Calculated properties

According to r2SCAN+U, orthorhombic KV3O7 (Pmmn) has a largest atomic moment of 0.67 μB, a magnetisation of 0.00 T and a lead of parallel spins over the best other order of -1.4 meV per magnetic atom.
At the DFT (r2SCAN) level, a (01-15)-oriented surface of rhombohedral W7Mo (R-3m) shows a surface energy of 3.8 J/m².
According to r2SCAN+U, delafossite LaCuO2 (R-3m) has a density of 5.36 g/cm³ and an energy above competing phases of 4 meV/atom.
At the DFT (r2SCAN) level, SrYRh4 (F-43m) shows a volume of 18 Å³ per atom.
According to DFT (r2SCAN), triclinic CaGd4O7 (P-1) (remark: the magnetic order is undecided) has a largest atomic moment of 6.86 μB, a magnetisation of 0.23 T and a lead of parallel spins over the best other order of -4 meV per magnetic atom.
According to the RPA on formation and cohesion (on r2SCAN's orbitals), Ti2GaC MAX phase (P63/mmc) (remark: from hcp Ti) has a formation energy by the RPA of -0.80 eV per atom.
According to DFT (r2SCAN), a (110)-oriented surface of cubic Sc2Ir (Fd-3m) has a surface energy of 1.5 J/m².
At the DFT (r2SCAN) level, tetragonal MnIrO4 (I41md) shows a formation energy of -1.5 eV per atom.
At the r2SCAN+U level, ZnNi3B4O10 (P1) shows a largest atomic moment of 1.72 μB, a magnetisation of 0.00 T and a lead of parallel spins over the best other order of -3 meV per magnetic atom.
According to DFT (r2SCAN), a (100)-oriented surface of orthorhombic HfTa3Si2 (Fmm2) has a work function of 4.5 eV.
According to r2SCAN+DMFT at 300 K, paramagnetic, tetragonal LiMn4N4 (I4/m) (double counting: following, bands: r2scan, kelvin: 300) has a paramagnet's gap by DMFT of 0.0 eV, a paramagnet's largest lasting local moment along one axis by DMFT of 1.36 μB and a largest instantaneous local moment along one axis by DMFT of 2.54 μB.
According to hybrid DFT (HSE06), hexagonal CaB2C6 (P6/mmm) has a density of 2.15 g/cm³ and an energy above competing phases of 42 meV/atom.
According to r2SCAN+rVV10, trigonal SrCa2Sb2 (P-3m1) has a calculated band gap of 1.5 eV.
At the DFT (r2SCAN) level, the (102) surface of YMoC2 (Pnma) shows a surface energy of 1.8 J/m².
At the DFT (r2SCAN) level, tetragonal Ta5Ge3 (I4/mcm) shows a shear modulus of 108 GPa and a Young's modulus of 276 GPa.
According to DFT (r2SCAN), tetragonal FePt2 (I4/mmm) has a shear modulus of 85 GPa and a Young's modulus of 228 GPa.
According to DFT (r2SCAN), TiSnO4 (Cmmm) has a formation energy of -2.6 eV per atom.
According to DFT (r2SCAN), a (2-10)-oriented surface of triclinic CuMn2V3(PO4)6 (P1) (remark: may be polar) has a surface energy of 0.6 J/m².
According to AMSET (on r2SCAN's bands), trigonal Ga2SeS (P-3m1) has a mobility of electrons in the cell of 91.2 cm²/(V s) and a mobility of holes in the cell of 82.1 cm²/(V s).
At the PBEsol+DMFT at 600 K with a fixed double counting, paramagnetic level, cubic Mn2Al3 (P4132) shows a paramagnet's gap by DMFT of 0.0 eV, a mass enhancement by DMFT of 1.94, an electronic heat capacity coefficient γ by DMFT, per formula unit of 11.8 mJ/(mol K²), a largest instantaneous local moment along one axis by DMFT of 2.28 μB and a lasting local moment by DMFT of 1.00 μB. In the lab, Mn2Al3 (phase not stated) shows a band gap of 0 eV (metallic, no gap).
According to DFT (r2SCAN), the (001) surface of CuHg2AlS4 (I-42m) has an ionization energy of 5.1 eV.
At the DFT (r2SCAN) level, the (012) surface of Ti3Nb2Mo (P21/m) shows a surface energy of 2.3 J/m².
At the DFT (r2SCAN) level, monoclinic NaZr2Te4 (P2/m) shows a density of 5.36 g/cm³, an energy above competing phases of -9 meV/atom, a cohesive energy of 4.19 eV/atom and a states at Fermi level of 0.41 per eV per atom.
At the DFT (r2SCAN) level, FeB-type MnB (Pnma) shows a formation energy of -0.5 eV per atom. Measurements on it find a formation enthalpy of -75.31 kJ/mol, or -0.3903 eV/atom (298 K).
At the r2SCAN+rVV10 level, orthorhombic As2Se5 (Fdd2) shows a magnetic moment of 0.0 μB per atom.
At the DFT (r2SCAN) level, hexagonal Ti6Bi2P (P-62m) shows a formation energy of -0.6 eV per atom.
According to DFT (r2SCAN), orthorhombic Sc7Ge2Te2 (Imm2) (treated as non-magnetic) has a calculated band gap of 0.0 eV.
At the DFT (r2SCAN) level, FeCo4Ni4 (I4/mmm) shows a formation energy of 0.0 eV per atom.
At the DFT (r2SCAN) level, monoclinic Fe3Pd8 (C2/m) shows a formation energy of -0.2 eV per atom.
At the DFT (r2SCAN) level, the (010) surface of CuPS (Pnma) shows a surface energy of 0.6 J/m².
According to HSEsol, orthorhombic Sr2Zn3Sn6 (Cmcm) has a magnetic moment of 0.0 μB per atom.
At the DFT (r2SCAN) level, a (001)-oriented surface of orthorhombic Ti5Fe3 (Immm) shows a surface energy of 2.1 J/m².